{"compound": "Si(100)-(2×1), with one F on each dimer atom", "system": "etch step F2(g) → F (on a further Si) + F (on the site's neighbour Si and the site's own Si), with the surface's Si-Si (the named bond) parted (the first reaction of F2 near the Si-Si back bond of (*Ge)(*Si)(*SiF)SiF; Ge in place of one of the site's Si neighbours), 1.18 nm² cell", "method": "rev-vdW-DF2//r²SCAN+rVV10", "remark": "not checked against measurements", "adsorption energy E_ads before reaction (negative = exothermic) [eV]": -0.19, "energy change on forming the product from the separated reactants [eV]": -5.59}
{"compound": "amorphous SiO2 with an OH coverage of 4.1 nm⁻²", "system": "etch step (*O)2SiF(OH) + HCl(g) → (*O)2SiClF + H2O(g) (HCl replacing OH), at a site where one Si atom starts bonded to F at 1.59, O at 1.59, O at 1.61, O at 1.63 Å, 1.45 nm² cell", "method": "ωB97M-V//r²SCAN+rVV10", "remark": "not checked against measurements; one patch of a glass that a learned potential made; one site of one small amorphous model; the reference surface relaxed to a lower form; the surface is metastable, as it has a lower form", "E_ads before reaction (negative = bound) [eV]": -0.31, "reaction energy from the separated reactants to the separated products [eV]": 0.29, "ΔE_rxn (separated reactants → adsorbed products, before desorption) [eV]": -0.23, "energy change on desorption of the gaseous product [eV]": 0.52}